DFT results

a-Si3N4 slab terminated by NH2 (4.3 nm⁻²) and NH (4.3 nm⁻²), inhibitor layer of CF3C2H4SH (bound by CF3C2H4SH + NH2* → C3H4SF3* + NH3), A = 1.16 nm² per cell / r²SCAN+rVV10 (remark: this method missed its lab check on layers' densities and losses; one patch of a glass that a learned potential made; the slab has a lower form; this layer may not form) / coverage at saturation, defined by site exhaustion or by further molecules gaining over 0.6 eV less than the first: 3.4 molecules per nm²
clean TiN (100) facet, inhibitor layer of ethanol (bound by EtOH → C2H5O* + ½ H2), A = 1.78 nm² per cell / rev-vdW-DF2//r²SCAN+rVV10 (remark: r2SCAN+rVV10 missed its lab check on layers' densities and losses) / coverage at saturation, defined by site exhaustion or by further molecules gaining over 0.9 eV less than the first: 6.7 molecules per nm²
bare Ru(0001), inhibitor layer of acetylacetone (enol) (bound by Hacac → C5H7O2* + ½ H2), 1.57 nm² cell / rev-vdW-DF2//r²SCAN+rVV10 (remark: r2SCAN+rVV10 missed its lab check on layers' densities and losses) / coverage at saturation, defined by site exhaustion or by further molecules gaining over 1.9 eV less than the first: 3.2 molecules per nm²
Si(100)-(2×1), with one H on each dimer atom, inhibitor layer of acetylacetone (enol) (bound by Hacac + H* → C5H7O2* + H2), 1.18 nm² cell / HSE06-D3(BJ)//r²SCAN+rVV10 (remark: r2SCAN+rVV10 missed its lab check on layers' densities and losses; this layer may not form) / coverage at saturation, defined by site exhaustion or by further molecules gaining over 0.5 eV less than the first: 3.4 molecules per nm²
amorphous HfO2 with 6.7 OH/nm², inhibitor layer of 3-hexyne (bound by hexyne + H* → C6H11*), A = 1.19 nm² per cell / rev-vdW-DF2//r²SCAN+rVV10 (remark: r2SCAN+rVV10 missed its lab check on layers' densities and losses; one patch of a glass that a learned potential made; this layer may not form) / coverage at saturation, defined by site exhaustion or by further molecules gaining over 0.5 eV less than the first: 2.5 molecules per nm²
amorphous SiO2 with 4.1 OH/nm², inhibitor layer of butanethiol (bound by BuSH + OH* → C4H9S* + H2O), A = 1.45 nm² per cell / ωB97M-V//r²SCAN+rVV10 (remark: r2SCAN+rVV10 missed its lab check on layers' densities and losses; one patch of a glass that a learned potential made; the full layer is unfavourable at 200 °C and 100 Pa; the slab has a lower form; this layer may not form) / coverage at saturation, defined by site exhaustion or by further molecules gaining over 0.5 eV less than the first: 3.4 molecules per nm²
bare Cu(111), inhibitor layer of 1-hexene (bound by BuCHCH2 → C6H11* + ½ H2), 1.48 nm² cell / rev-vdW-DF2//r²SCAN+rVV10 (remark: r2SCAN+rVV10 missed its lab check on layers' densities and losses; the full layer is unfavourable at 200 °C and 100 Pa) / coverage at saturation, defined by site exhaustion or by further molecules gaining over 0.5 eV less than the first: 2.7 molecules per nm²
amorphous RuO2 film on Ru(0001) bearing 3.8 OH/nm² (model of the native oxide on Ru), inhibitor layer of acetic acid (bound by AcOH + OH* → C2H3O2* + H2O), A = 1.57 nm² per cell / optB88-vdW//r²SCAN+rVV10 (remark: r2SCAN+rVV10 missed its lab check on layers' densities and losses; its electronic state is in doubt; one patch of a glass that a learned potential made; sensitive to the site) / coverage at saturation, defined by site exhaustion or by further molecules gaining over 1.6 eV less than the first: 3.8 molecules per nm²
bare W(110), inhibitor layer of benzaldehyde (bound by benzaldehyde → C7H5O* + ½ H2), 1.48 nm² cell / optB88-vdW//r²SCAN+rVV10 (remark: r2SCAN+rVV10 missed its lab check on layers' densities and losses) / coverage at saturation, defined by site exhaustion or by further molecules gaining over 2.0 eV less than the first: 2.0 molecules per nm²
amorphous Ta2O5 with 4.7 OH/nm², inhibitor layer of pyridine (bound by pyridine → pyridine*), A = 1.27 nm² per cell / HSE06-D3(BJ)//r²SCAN+rVV10 (remark: r2SCAN+rVV10 missed its lab check on layers' densities and losses; one more molecule would fit; one patch of a glass that a learned potential made; the slab has a lower form) / coverage at saturation, defined by site exhaustion or by further molecules gaining over 0.5 eV less than the first: 1.6 molecules per nm²
bare C54-TiSi2(001), inhibitor layer of butanethiol (bound by BuSH → C4H9S* + H*), 1.57 nm² cell / RPBE//r²SCAN+rVV10 (remark: r2SCAN+rVV10 missed its lab check on layers' densities and losses; the slab has a lower form) / coverage at saturation, defined by site exhaustion or by further molecules gaining over 1.4 eV less than the first: 5.1 molecules per nm²
clean Mo(110), inhibitor layer of butanethiol (bound by BuSH → C4H9S* + ½ H2), A = 1.54 nm² per cell / RPBE//r²SCAN+rVV10 (remark: r2SCAN+rVV10 missed its lab check on layers' densities and losses) / coverage at saturation, defined by site exhaustion or by further molecules gaining over 2.0 eV less than the first: 5.9 molecules per nm²
clean Pt(111), inhibitor layer of acetic acid (bound by AcOH → C2H3O2* + ½ H2), A = 1.67 nm² per cell / rev-vdW-DF2//r²SCAN+rVV10 (remark: r2SCAN+rVV10 missed its lab check on layers' densities and losses) / coverage at saturation, defined by site exhaustion or by further molecules gaining over 0.5 eV less than the first: 7.2 molecules per nm²
hydroxylated m-ZrO2(-111) slab carrying 4.5 bridging OH per nm², inhibitor layer of (dimethylamino)trimethylsilane (bound by SiMe3(NMe2) + H* → SiC3H9* + C2H7N), A = 1.33 nm² per cell / r²SCAN+rVV10 (remark: this method missed its lab check on layers' densities and losses) / coverage at saturation, defined by site exhaustion or by further molecules gaining over 0.5 eV less than the first: 3.0 molecules per nm²
adsorbate-free amorphous Al2O3, inhibitor layer of (dimethylamino)trimethylsilane (bound by SiMe3(NMe2) → SiC4H12N* + CH3*), A = 1.11 nm² per cell / optB88-vdW//r²SCAN+rVV10 (remark: r2SCAN+rVV10 missed its lab check on layers' densities and losses; one more molecule would fit; one patch of a glass that a learned potential made) / coverage at saturation, defined by site exhaustion or by further molecules gaining over 0.9 eV less than the first: 0.9 molecules per nm²
hydroxylated hexagonal La2O3(0001) (10.0 OH/nm²), inhibitor layer of butanethiol (bound by BuSH + OH* → C4H9S* + H2O), A = 1.20 nm² per cell / optB88-vdW//r²SCAN+rVV10 (remark: r2SCAN+rVV10 missed its lab check on layers' densities and losses; the slab has a lower form) / coverage at saturation, defined by site exhaustion or by further molecules gaining over 1.0 eV less than the first: 5.8 molecules per nm²
Cu2O(100) with 5.6 bridging OH per nm² (a model of copper's native oxide), inhibitor layer of aniline (bound by aniline + OH* → C6H6N* + H2O), 1.43 nm² cell / optB88-vdW//r²SCAN+rVV10 (remark: r2SCAN+rVV10 missed its lab check on layers' densities and losses) / coverage at saturation, defined by site exhaustion or by further molecules gaining over 0.5 eV less than the first: 4.9 molecules per nm²
H/Ge(100)-(2×1) at one H per dimer atom, inhibitor layer of (dimethylamino)trimethylsilane (bound by SiMe3(NMe2) + H* → SiC3H9* + C2H7N), A = 1.28 nm² per cell / r²SCAN+rVV10 (remark: this method missed its lab check on layers' densities and losses; the full layer is unfavourable at 200 °C and 100 Pa; this layer may not form) / coverage at saturation, defined by site exhaustion or by further molecules gaining over 0.5 eV less than the first: 3.1 molecules per nm²
clean Co(0001), inhibitor layer of acetic acid (bound by AcOH → C2H3O2* + ½ H2), A = 1.47 nm² per cell / RPBE//r²SCAN+rVV10 (remark: r2SCAN+rVV10 missed its lab check on layers' densities and losses) / coverage at saturation, defined by site exhaustion or by further molecules gaining over 0.9 eV less than the first: 5.4 molecules per nm²